First-principles data

Ga2O3(10-11) surface (P61, hexagonal)
functional: DFT-r2SCAN
remark: may be polar
surface energy: 1.1 J m⁻²